formula & system & method & remark & result \\
\hline
polar o-HfO$_2$ (011) (bulk Pmn2_1, free-standing slab, 5 cation layers) & hkl for a 3.4 × 5.1 × 3.8 Å cell, ε$_{biax}$ = +1.5%, bare & r2SCAN+rVV10 & not checked against measurements; the k-mesh can miss a band edge & bulk-based EA of the positively polarized surface 3.12 eV; electron affinity E$_{vac}$ − E$_C$ (bulk E$_C$, surface with negative bound polarization charge) 3.12 eV \\
a free-standing (-111) film of 5 cation layers cut from monoclinic (P21/c) ZrO2 & with 4 × (O added as a peroxide) on each face per 44 Å² cell & one-shot HSE06 on r2SCAN+rVV10 orbitals and geometries & not checked against measurements; the k-mesh can miss a band edge & EA (bulk band edge, mean of both faces) 4.23 eV \\
a free-standing (111) film of 8 cation layers cut from polar orthorhombic (Pca21) Hf0.5Zr0.5O2 & polar axis c, Hf and Zr in alternate planes, with 1 × (F⁻ added on the positive face and O replaced by F on the negative face) per 45 Å² cell & one-shot HSE06 on r2SCAN+rVV10 orbitals and geometries & not checked against measurements; the k-mesh can miss a band edge & bulk-based EA of the positively polarized surface 2.74 eV; electron affinity E$_{vac}$ − E$_C$ (bulk E$_C$, surface with negative bound polarization charge) 2.03 eV \\